{"formula": "Al(CH3)2Cl on Al/Ir-terminated IrAl(110) with 7.8 preadsorbed Cl atoms/nm²", "case": "1.02 nm² of surface per periodic cell", "xc": "r2SCAN+rVV10//rev-vdW-DF2", "remark": "the same calculation in rev-vdW-DF2 missed its lab check on clean surfaces; the surface itself rearranges; the layer rearranges into a higher form than its reference, and a lower one may exist; an adsorbed state may be short-lived; it may split as it lands", "adsorption energy (negative if bound) [eV]": 0.83, "change in adsorption energy from the clean surface (positive if weaker) [eV]": 3.03}
{"formula": "monoclinic HfO2", "sg": "P21/c", "case": "Re atom occupying a Hf lattice site, charge +3, atom: Hf with 7 O at 2.03 to 2.29 Å, 4.0 Å from the defect", "xc": "r2SCAN ΔSCF", "remark": "such values missed their lab check, which had only other elements; the frozen core may make Hf's shifts 10 to 20% too large", "core-level Hf 4f binding-energy shift (relative to the perfect crystal) [eV]": 0.76, "initial-state part of the Hf 4f shift (relative to the perfect crystal) [eV]": 0.77, "final-state (screening) part of the Hf 4f shift (relative to the perfect crystal) [eV]": -0.01}